Calculated properties

r2SCAN meta-GGA run on MgIn2HfO6 [No. 164], uniaxially strained by +0.75% along [11-20] finished: electron effective mass = 0.33 m0